Computed values

trigonal titanium palladium telluride TiPdTe4 (space group No. 164), Pt substituting for Pd, on 1 of 4 sublattice sites | r²SCAN (remark: doubtful: it includes the strain energy of another functional's geometry) | substitution energy -0.40 eV
rhombohedral lithium iron titanium oxide LiFeTi2O6 (space group No. 146), neutral Li on the Ti site (6-fold site), supercell of 40 atoms | HSE (remark: not the ground state; doubtful) | calculated maximum gap around the Fermi energy 1.060 eV